Simulation summary

r²SCAN+rVV10 gives B1 MgO with 4 substitutional Be on the Mg sublattice per 16-formula-unit supercell (single quasirandom supercell, space group P1, (001) film with in-plane lattice fixed to that of NbN) (remark: not checked against measurements; the rock-salt cell is far from its ideal form) a relative contribution of Be orbitals to the CB edge of 0.07.